Computed values

quartz (SiO2) (P3221, #154) / PBE+D2 (remark: doubtful: it includes the strain energy of another functional's geometry) / energy relative to the P43212 phase: -14.86 meV/atom
4H-Ge (P63/mmc, #194) / DFT-PBE / energy relative to the P43212 phase: -128.0 meV/atom